Computed values

Compound, Symmetry, Theory, Remark, Result, expt.
YIrSi, Pnma, r2SCAN+rVV10, -, ρ_calc 9.64 g/cm³; signed distance to the hull of all other phases (positive above) -27 meV per atom; atomisation energy per atom 6.73 eV atom⁻¹; total density of states (TDOS) at EF 0.33 per eV per atom, -
L11 NiCu(011̄2) slab, -, RPBE, "on (01−12), next to Ni", RPBE energy barrier for dissociative chemisorption of NH₃(g) 0.75 eV; DFT-RPBE NH₃ dissociation barrier relative to the adsorbed molecule 1.15 eV; RPBE energy of the NH₃ dissociation transition state relative to the gas-phase molecule and clean surface 0.75 eV, -
rhombohedral CaTi(BO₃)₂, "R3̄, no. 148", r²SCAN, -, calculated smallest direct gap 3.56 eV, -
triclinic AgIr₇N₁₆, "P1, no. 1", HSE, -, calculated electronic band gap 0.00 eV, -
monoclinic InRhO₃, "P2₁/c, no. 14", HSE, -, calculated smallest direct gap 2.88 eV; calculated band gap with SOC 2.87 eV, -
monoclinic BaSrCaWO₆, "Cm, no. 8", r²SCAN, -, ρ_calc 6.29 g/cm³; signed distance to the hull of all other phases (positive above) 14 meV per atom; atomisation energy per atom 6.14 eV atom⁻¹, -
SrGe2, Pnma, r²SCAN, -, ρ_calc 4.77 g/cm³; signed distance to the hull of all other phases (positive above) 17 meV per atom; atomisation energy per atom 3.74 eV atom⁻¹, -
tetragonal WMo₂O₆, "P4₂/mnm, no. 136", r2SCAN+U, -, formation energy of a surface O vacancy 3.46 eV, -
monoclinic KAsSe₂, "Cc, no. 9", HSE, -, calculated electronic band gap 2.35 eV, -
η-carbide-type Zr₃Zn₃O, -, r2SCAN+rVV10, -, average volume per atom 15.6 Å³/atom, -
trigonal lithium silicofluoride, "P321, no. 150", r2SCAN+rVV10, -, ΔEf -3.42 eV atom⁻¹, formation enthalpy = -2880 kJ/mol (298.15 K)
Zn2SeS, P-4m2, r²SCAN, -, bulk modulus K 71 GPa, -